Simulation summary

[hybrid DFT (HSE06)] diamond cubic Si [Fd-3m], Pt on Si's site next to interstitial Li, charge -1, spin 1, about Cs symmetry, nucleus: Li with 1 Pt at 2.45 Å and 9 Si at 2.45 to 2.77 Å, part of the defect, 2.45 Å from the atom with the most spin (remark: the ground state is unsure; sensitive to the k-mesh): smallest-magnitude principal component of the ⁷Li HFC tensor = 1.61 MHz, ⁷Li principal hyperfine coupling constant of intermediate magnitude = 1.97 MHz, largest-magnitude principal value of the ⁷Li hyperfine tensor = 3.15 MHz
[rev-vdW-DF2] bare (111)-oriented Ag, band of the rock of CH3 bonded to N (mixed with the antisymmetric N-C stretch of CH3 bonded to N; the 3rd highest in wavenumber of 3 such; one mode per cell) at the reacting site after the step SiMe3(NMe2) → SiMe3* + NMe2*, 1.2 nm² surface cell (remark: not checked against measurements; the product may have lower forms): infrared band strength per cell for out-of-plane polarisation = 0.0 km/mol
[B2GP-PLYP-D3(BJ)//ωB97X-D3(BJ)] the gas-phase dissociative ionization e⁻ + CoFCl(tmeda) → CoCl(tmeda) + F⁺ + 2 e⁻, tmeda: tetramethylethylenediamine (remark: not checked against measurements): reaction threshold energy from thermochemistry at 0 K = 22.26 eV
[LAK on r2SCAN geometries] low-density a-InGaZnO4 (ρ = 4.75 g/cm³), Zn atom (bonded to 4 O; 2.75 Å from the defect) at interstitial H (charge -1; as a hydroxyl; nearest metals In at 2.5 Å, Zn at 2.7 Å, Zn at 2.7 Å, In at 3.6 Å and Ga at 3.6 Å) (remark: such values missed their lab check; a learned potential made the glass; metals trap two of the electrons, and in HSE06 such forms are almost never as stable as charge +1): C_Q(⁶⁷Zn) = 35.6 MHz
[ωB97X-D3(BJ)] gaseous Zr(NHtBu)(OMe)3⁺, doublet, cation of: (tert-butylamido)trimethoxozirconium: Hirshfeld partial charge on zirconium = 0.90 e, Hirshfeld charge on the t-butylamido ligand = 0.47 e, net charge of each methoxo ligand from Hirshfeld analysis = -0.12 e, Hirshfeld spin population on the Zr atom = 0.03, Hirshfeld group spin population of the tBuNH fragment = 0.94, spin population on each methoxido ligand from Hirshfeld analysis = 0.02
[HSE06 on r2SCAN geometries] Mg-substituted BP (F-43m, B-site dopant fraction 6.25%, dopant concentration 2.7×10²¹ cm⁻³), periodically doped with neutral impurities, r2SCAN cell parameters from before doping, excluding SOC (remark: not checked against measurements; its carriers are neither clearly free nor bound; the valence band edge is ill-defined): calculated ⟨E⟩ − Ev of the impurity band in the bandgap = 0.11 eV, calculated bottom of the impurity band in the band gap, measured from the valence band maximum = -0.34 eV, calculated upper edge of the dopant-induced band in the gap with respect to the valence-band maximum = 0.65 eV, electron filling of the in-gap dopant band = 57 %, in-gap IB weight on Mg = 5 %, contribution of the atoms neighboring Mg to the in-gap impurity band = 37 %
[RPBE on rescaled r2SCAN geometries] W [#223], He at a vacancy trap site, lowest-energy W site, He coordinated by 14 W (remark: not checked against measurements): interstitial He–vacancy binding energy without zero-point correction (positive = attractive) = 3.93 eV, vacancy trap binding energy for the helium interstitial (attraction positive, r2SCAN ZPVE included) = 3.94 eV
[LAK on r2SCAN geometries] a-InGaZnO (In:Ga:Zn = 3:1:1), O atom (bonded to 3 In; 3.76 Å from the defect) at interstitial H (charge -1; as H on metal; nearest metals Zn at 1.6 Å, Ga at 1.8 Å, In at 3.1 Å, In at 3.3 Å and In at 3.3 Å) (remark: such values missed their lab check; a learned potential made the glass; usually not the lowest form at this charge): nuclear quadrupole coupling constant C_Q of ¹⁷O = 5.21 MHz
[harmonic transition-state theory on optB88-vdW//rev-vdW-DF2] *SiF3CH3 → *SiF2CH3 + *F over Pt(111) (remark: the same calculation in rev-vdW-DF2 missed its lab check on barriers): log10(k1/s⁻¹), forward step, T = 200 °C = -1.1, log10(k1/s⁻¹), forward step, T = 300 °C = 1.2, log10(k1/s⁻¹), forward step, T = 400 °C = 2.8, log10 kb (s⁻¹ per site, unit coverages) at 300 °C = 11.6, log10 of the reaction probability per incident gas molecule at 300 °C = -11.0
[rev-vdW-DF2] the transition state for diffusion of B into the Si-terminated ZrSi2(021) surface, axes c < a < b, 1.6 B atoms/nm², between its most stable site on the surface and that up to 2.58 Å deep (remark: the saddle leads to a state with a displaced host atom): vertical offset of B above the highest atoms of the clean substrate = -1.89 Å, distance between B and the closest Si atom = 2.07 Å, distance between B and the closest Zr atom = 2.55 Å, Bader charge on B = -1.27 e
[DFT (r2SCAN)] amorphous In-Ga oxide (In:Ga = 3:1), Ga atom (bonded to 4 O; 3.90 Å from the defect) at an O vacancy holding two H (charge +2; as one H on metal and a hydroxyl; the missing O was bonded to 3 In and 1 Ga; nearest metals In at 2.1 Å, Ga at 2.2 Å, In at 2.2 Å, In at 2.5 Å and In at 3.4 Å) (remark: not checked against measurements; a learned potential made the glass; without the cell's charged background, about 0.2 eV higher per unit of positive charge; with the core hole its sign may differ): initial-state Ga 1s core-level binding energy shift relative to the Ga average in the defect-free film = 0.18 eV, Ga 1s binding energy shift without final-state effects, relative to the same atom in the absence of the defect = 0.24 eV
[RPBE on r2SCAN geometries] N1 Ta1 [#187], interstitial Re diffusion (remark: not checked against measurements): migration barrier within the (001) plane = 1.10 eV, activation energy for migration in three dimensions = 2.82 eV, solution energy at the highest saddle point, relative to bulk Re = 14.18 eV
[PBEsol on r2SCAN geometries] Mo1 P1 [#187], vacancy-mediated migration of W, replacing molybdenum, with a molybdenum-site vacancy as its partner (remark: not checked against measurements; a structure wasn't relaxed in its final electronic state): solute–vacancy binding enthalpy at 0 K (positive when the pair is bound) = 0.11 eV
[RPBE at r2SCAN's lattice] monoclinic HfO2 [#14], H–Ta complex (H_i–Ta_Hf), charge -1, C1 symmetry, local vibrational mode: the 2nd highest of 3: harmonic frequency ω = 1276 1/cm
[RPBE] Si2 W1 [#139], interstitial W (W_i) (remark: the same calculation in r2SCAN missed its lab check on diffusion in compounds; its lowest form is W on Si's site plus Si interstitial; a lower path may exist): in-plane migration energy Em (⊥ c) = 1.54 eV, energy of the saddle point for in-plane (basal) diffusion above the unreconstructed defect configuration = 0.01 eV, Em along c = 2.61 eV, activated-state energy for defect transport in the c direction, measured from the unreconstructed structure = 1.08 eV
[hybrid DFT (HSE06)] bixbyite In2O3, Mo–Al complex (Mo_In–Al_In), charge +2, spin 1/2, on the In site with 6 O at a mean 2.18 Å and the In site with 6 O at a mean 2.19 Å, about C1 symmetry, nucleus: O with 1 Mo at 1.94 Å and 3 In at 2.23 to 2.35 Å, 1.94 Å from the atom with the most spin: ¹⁷O A_iso = -2.79 MHz, ¹⁷O dipolar hyperfine coupling T (A∥ = a_iso + 2T) = -8.27 MHz, ¹⁷O quadrupole coupling constant = 1.92 MHz, asymmetry parameter of the electric-field-gradient (EFG) tensor = 0.14, atomic spin population (Voronoi partitioning) = 0.052 electrons, local p-channel spin population (PAW-sphere projection) = 0.024 electrons